| crystal | symmetry | case | theory | result |
|---|---|---|---|---|
| monoclinic Ti<sub>2</sub>WSi<sub>5</sub>Ge | C2, monoclinic | - | PBEsol | volume 13.9 Å³ per atom |
| tetragonal ordered Mg<sub>0.5</sub>Cd<sub>0.25</sub>Zn<sub>0.25</sub>O | P4/mmm, tetragonal | N incorporated on the O sublattice (next to 2 Cd and 4 Mg), on 1 of 16 sublattice sites | r2SCAN | lattice constant a 4.414 Å; lattice constant c 4.352 Å; mean distance from the doped site to its 6 nearest neighbours 2.174 Å; change in volume per atom -0.242 % |
| orthorhombic ordered Cd<sub>0.5</sub>Hg<sub>0.5</sub>Se | Pmn2<sub>1</sub>, orthorhombic | Bi incorporated on the Se sublattice (next to 1 Cd and 3 Hg), 25% Bi doping | PBE | calculated gap between filled and empty levels 0.000 eV |
| C15 ZrMo<sub>2</sub> | - | neutral antisite Mo on the Zr sublattice, 24-atom simulation cell | rSCAN | density of states within about 0.4 eV of the Fermi level 0.623 states/eV per atom |
| tetragonal ordered Ga<sub>0.5</sub>Sc<sub>0.5</sub>N | P-4m2, tetragonal | neutral vacancy on the Ga sublattice, 32-atom simulation cell | PBE | net spin moment of the cell 3 μB; largest spin moment on one atom 0.405 μB |
| monoclinic CuAgTl<sub>2</sub>Sn<sub>4</sub>P<sub>8</sub> | C2, monoclinic | - | LAK | mean electron effective mass 0.04 electron masses |
| NiCu2 | Immm | (100) surface, 5.0 Å film | PBEsol | work function 4.62 eV |
| orthorhombic ordered Ta<sub>0.5</sub>Nb<sub>0.5</sub>N | Imm2, orthorhombic | - | PBEsol | formation energy -1.35 eV per atom |